{"compound": "scandium-doped wurtzite GaN (50% of cation sites)", "system": "zero pressure, single Ga24Sc24N48 SQS realization, uniform (no nucleation or domain walls) switching through the layered hexagonal structure", "method": "r²SCAN+rVV10", "transition-state volume per cation [Å³]": 24.17, "axial ratio c/a of the saddle-point configuration": 1.279, "calculated bandgap energy (at the transition state) [eV]": 1.76}
{"compound": "monoclinic HfO2(010) between Mo(110) electrodes with 5.6 more O per nm²", "system": "mean line of the regular O atoms 3 to 5.5 Å from the metal in the monoclinic HfO2(010) in a stack", "method": "PBEsol ΔSCF on r²SCAN geometries", "remark": "one small model of the interface; the oxide's binding energies are probably too high", "BE(O 1s) from the Fermi level after calibration against a single measured line [eV]": 531.17}
{"compound": "Hf0.5Zr0.5O2 in the tetragonal P42/nmc phase with 6.25% germanium substitution on the cation sublattice", "system": "film constrained in plane to the (111) net of the polar phase, biaxially strained by +1%, own lowest-energy orientation, alloy modeled by one Hf15Zr15Ge2O64 SQS", "method": "r²SCAN+rVV10", "remark": "the tetragonal cell is distorted, and is tetragonal only on average", "cell volume normalized per cation site [Å³]": 33.49, "(σ_xx + σ_yy)/2 with z along the plane normal, tensile positive [GPa]": 0.4}
{"compound": "gas-phase dissociative electron attachment e⁻ + GeMe3(SiMe3) → GeMe3 + SiMe3⁻", "method": "ωB97M-V//ωB97X-D3(BJ)", "remark": "not checked against measurements", "reaction threshold energy from thermochemistry at 0 K [eV]": 2.36}
{"compound": "gas-phase reaction CoCp(CO) + Si(OH)(CH3)(OSiH3)2 → CoH(OSi(CH3)(OSiH3)2)Cp(CO)", "system": "second reactant: a molecular model of a silanol beside a methyl; surface modeled: a low-k organosilicate", "method": "r²SCAN-D4//ωB97X-D3(BJ)", "remark": "not checked against measurements", "transition-state enthalpy relative to the separated reactants at 298 K for the triplet pathway [kJ mol⁻¹]": 88.3}
{"compound": "perovskite CdHfO3", "system": "stress-free, space group R3c, pseudocubic axes a ≤ b ≤ c", "method": "DFT (PBEsol)", "remark": "the same calculation in PBEsol on the r2SCAN+rVV10 structure missed its lab check", "electronic contribution to the permittivity along a": 5.02, "ε^∞_bb": 5.02, "ε_∞ along c": 5.02}
{"compound": "Ir(111)-(2×2) with 0.25 ML of O in fcc sites", "system": "surface Ir atom (bonded to 9 Ir, and to C of the adsorbate; 1.0 Å below the adsorbate-free surface's top heavy atom) beside reacted W(CO)6 (split into C4O4W (on Ir and O) and 2 × CO (on Ir)), at a coverage of 0.98/nm²", "method": "PBEsol ΔSCF on r²SCAN+rVV10 geometries", "remark": "its lab check passed, but had no case like this; other products may be lower", "Ir 4f7/2 core-electron binding energy (CEBE) from E_F on a scale anchored to one measured line [eV]": 60.53, "Ir 4f7/2 chemical shift referenced to the substrate's own Ir 4f7/2 line [eV]": -0.27}
{"compound": "gas-phase reaction Zr(N(CH3)2)4 + cyclo[NHSiH2NHSiH2] → Zr(cyclo[NSiH2NHSiH2])(N(CH3)2)3 + HN(CH3)2", "system": "second reactant: a molecular model of a silazane ring of two Si; surface modeled: silicon nitride", "method": "transition-state theory with Eckart tunneling on ωB97M-V//ωB97X-D3(BJ)", "remark": "not checked against measurements; a structure keeps a stray imaginary mode; overstated, as the saddle lies below the reactants", "log10 of the high-pressure-limit rate constant (cm³ molecule⁻¹ s⁻¹) at 100 °C": -15.5, "log10 of the high-pressure-limit rate constant (cm³ molecule⁻¹ s⁻¹) at 200 °C": -15.5, "log10 of the high-pressure-limit rate constant (cm³ molecule⁻¹ s⁻¹) at 300 °C": -15.5, "log10 of the high-pressure-limit rate constant (cm³ molecule⁻¹ s⁻¹) at 400 °C": -15.5}
{"compound": "Cu", "space_group": "Fm-3m, no. 225", "system": "freestanding [110]-oriented nanowire, 0.48 nm in diameter,, 4 atoms in one repeat length", "method": "PBEsol on rescaled r²SCAN geometries", "remark": "not checked against measurements", "energy per atom relative to the bulk crystal at 0 K [eV per atom]": 1.118, "excess energy normalized by the nominal surface area at 0 K [J/m2]": 1.89}
{"compound": "gas-phase reaction [InMe2(OtBu)]2 → 2 InMe2(OtBu)", "method": "PBE0-D3(BJ)", "remark": "not checked against measurements", "298 K dissociation enthalpy [kJ mol⁻¹]": 211.1, "entropy of reaction, ΔS_rxn (T = 298 K, P = 1 bar) [J/(mol K)]": 228}
{"compound": "single W-for-Ni substitution 4.2 Å under the mixed Al–Ni termination of NiAl(110)", "method": "rev-vdW-DF2", "remark": "this method missed its lab check on pure metals", "W-on-Ni substitutional formation energy E_form with chemical potentials from the elemental solids (Ni ferromagnetic) [eV]": 2.43}
{"compound": "Rh(CH2CHCH2)(CO)2/H2 thermal ALD process for Rh on Rh(111)", "system": "doses: 10 Pa for 2 s then 100 Pa for 10 s, with 5 s purges", "method": "a mean-field microkinetic model on RPBE//rev-vdW-DF2 (worse than guessing on published processes)", "remark": "this model missed its lab check; the model has no sink for the precursor's carbon, so any that stays limits growth; self-limited growth, with solid C favoured", "net Rh gain per ALD cycle at a substrate temperature of 200 °C [atoms/nm²]": 3.9}
{"compound": "protolytic elimination of HCl from GeCl4 + N2H4 to form GeCl3NHNH2 in the gas phase", "method": "transition-state theory with Eckart tunneling on ωB97M-V//ωB97X-D3(BJ)", "remark": "this method missed its lab check on rates", "log10 of the reaction efficiency k/k_coll at 100 °C in the high-pressure limit": -11.9, "log10 of the reaction efficiency k/k_coll at 200 °C in the high-pressure limit": -10.4, "log10 of the reaction efficiency k/k_coll at 300 °C in the high-pressure limit": -9.5, "log10 of the reaction efficiency k/k_coll at 400 °C in the high-pressure limit": -8.8}
{"compound": "bare molybdenum(110)", "system": "reaction MoCp2H2 → MoH(C5H5)2* + H* (MoCp2H2 = bis(cyclopentadienyl)dihydridomolybdenum) at a full inhibitor layer of butanethiol (bound by BuSH → C4H9S* + ½ H2; 5.9 per nm²), 1.54 nm² slab cell, gas phase at 10 Pa", "method": "transition-state theory on r²SCAN+rVV10", "remark": "not checked against measurements; from a constrained structure, not a true saddle; the final products' energy is unknown; the inhibitors move aside, over an unknown barrier; the top may be a constrained point on the way into the layer; with estimated vibrations", "log10 of the site-normalised net rate (s⁻¹) at 150 °C, parallel reactions not considered": -41.4, "log10 of the site-normalised net rate (s⁻¹) at 250 °C, parallel reactions not considered": -33.7, "log10 of the site-normalised net rate (s⁻¹) at 350 °C, parallel reactions not considered": -28.4}
{"compound": "adsorbed MoO2(HCl)(NH)Cl on β-phase Mo2N(001) with a mixed Mo–N termination", "method": "rev-vdW-DF2", "remark": "some starts fell apart, so it may be short-lived", "d(Mo–N) in the adsorbate [Å]": 1.97, "d(N–H) in the adsorbate [Å]": 1.02, "d_max(Mo-O) within the adsorbate [Å]": 1.96}
{"compound": "amorphous multicomponent oxide with In, Ga and Zn cations in a mole ratio of 4:2:3", "system": "Ga atom (neighbours O at 1.80, 1.83 and 1.94 Å; H at 1.58 Å; nearest metal Zn at 2.93 Å; 1.58 Å from the defect) at an O vacancy holding two H (charge +2; as one H on metal and a hydroxyl; the missing O was bonded to 1 In, 1 Ga and 2 Zn; nearest metals Ga at 1.8 Å, Zn at 2.1 Å, In at 2.5 Å, Zn at 2.9 Å and Zn at 3.5 Å)", "method": "r2SCAN meta-GGA", "remark": "such values missed their lab check; a learned potential made the glass", "NQCC C_Q for Ga-71 [MHz]": 24.7, "η_Q": 0.33}
{"compound": "zinc blende AlN with La on 16.7% of the cation sites", "system": "stress-free, one quasi-random Al40La8N48 cell", "method": "HSE06 on r²SCAN+rVV10 geometries", "remark": "not checked against measurements", "energy difference from the wurtzite phase, E − E_wurtzite [meV per formula unit]": 148.9}
{"compound": "gas-phase reaction AlMe2(OiPr) + NH3 → AlMe2(NH2) + iPrOH", "method": "ωB97M-V//PBE0-D3(BJ)", "remark": "not checked against measurements; the saddle lies below the separated products; the reactants first form a complex; the barrier from the reactants' complex may be much higher", "one-step enthalpic barrier at 298 K, measured from the isolated reactants [kJ mol⁻¹]": -25.1, "activation Gibbs energy ΔG‡ at 298 K and 1 bar for a single step, with separated reactants as the zero of energy [kJ mol⁻¹]": 24, "activation Gibbs energy ΔG‡ at 500 K and 1 bar for a single step, with separated reactants as the zero of energy [kJ mol⁻¹]": 57, "activation Gibbs energy ΔG‡ at 700 K and 1 bar for a single step, with separated reactants as the zero of energy [kJ mol⁻¹]": 88}
{"compound": "RuO4/a-SiO2 with 4.1 surface Si-CH3 groups per nm²", "system": "molecularly adsorbed at 0.69 per nm²", "method": "RPA+rSE@PBEsol//r²SCAN+rVV10", "remark": "not checked against measurements; one small patch, and a learned potential made the glass; at best metastable, as a reacted form is lower in r2SCAN+rVV10", "ΔE_ads (negative means binding) [eV]": -0.53}
{"compound": "aluminum-doped wurtzite Ga0.75Sc0.25N (16.7% of cation sites)", "system": "zero pressure, single Ga28Sc12Al8N48 SQS realization, uniform (no nucleation or domain walls) switching through the layered hexagonal structure", "method": "DFT-LDA", "ferroelectric polarization P_s along c, half of the total reversal 2P_s [μC/cm2]": 122.6}
{"compound": "AgO", "space_group": "P4_2/mmc, no. 131", "system": "geometry optimized at the r²SCAN level", "method": "PBEsol + Boltzmann transport with a constant mean free path", "remark": "the same calculation in r2SCAN missed its lab check", "1/(e·abs(mean R_H)) at 295 K [×10²² cm⁻³]": 6.96, "μ_Hall/ℓ (T = 295 K, MFP ℓ in nm) [cm² V⁻¹ s⁻¹]": 0.521}
{"compound": "HfCp2Me2 adsorbed on bare θ-TaN(0001), ending in Ta", "system": "molecularly adsorbed at 1.12 per nm²", "method": "r²SCAN+rVV10", "remark": "partly dissociated, with a bond stretched by over 18%; the surface is metastable, as it has a lower form; at best metastable, as a reacted form is lower in r2SCAN+rVV10", "adsorption-induced deformation energy of the surface [eV]": 0.14, "energy cost of distorting the adsorbate from its free geometry to its adsorbed geometry [eV]": 4.79, "adsorbate-slab interaction energy, excluding deformation energies [eV]": -8.04, "nonlocal correlation contribution to the adsorption energy (dispersion) [eV]": -0.94}
{"compound": "unimolecular decomposition of NiCl2(PH3)(g) to NiCl(PH3)(g) and Cl(g)", "method": "PBE0-D3(BJ)//ωB97X-D3(BJ)", "remark": "not checked against measurements; the double hybrid and the other functionals disagree", "ΔE_diss(0 K) [eV]": 2.95}
{"compound": "one Ag atom replacing one Al atom 2.8 Å under the Al-terminated (100) face of RuAl", "method": "RPBE on rescaled rev-vdW-DF2 geometries", "remark": "the same calculation in rev-vdW-DF2 missed its lab check on pure metals", "reaction energy ΔE for host + Ag(s) → Ag-substituted host + Al(s) [eV]": 3.12, "segregation energy E_seg with respect to the same type of site at a depth of 5.8 Å (negative if this site is favoured) [eV]": -0.32}